formula	space group	method	G [GPa]	E [GPa]	negative ratio of transverse to axial strain	ρ_calc [g/cm^3]	B [GPa]	universal anisotropy	observed
AgLa3	P4/mmm, No. 123	DFT-r2SCAN	14.5	37.2	0.29	6.75	28.8	1.4	-
PbAgSm	P63mc, No. 186	DFT-r2SCAN	38.7	98.0	0.26	10.1	68.3	0.20	-
axinite-(Fe) (Al2FeCa2HSi4BO16)	-	r²SCAN+U	70.6	178	0.26	3.32	123	0.19	density = 3.324 g/cm³ (axinite, X-ray)
RuLaCa2O6	Pc, No. 7	DFT-r2SCAN	62.6	164	0.31	5.22	141	0.32	-
FeRb2F5	Pnma, No. 62	r²SCAN+U	21.0	52.9	0.26	4.07	36.4	0.07	-
GaZn3Y4	R-3m, No. 166	DFT-r2SCAN	41.5	103	0.24	5.69	66.9	0.52	-
AuAg3Ca2	Cm, No. 8	DFT-r2SCAN	17.1	46.9	0.37	7.30	59.4	0.98	-
AgKF3	Pnma, No. 62	DFT-r2SCAN	15.4	42.0	0.36	4.23	49.9	0.84	-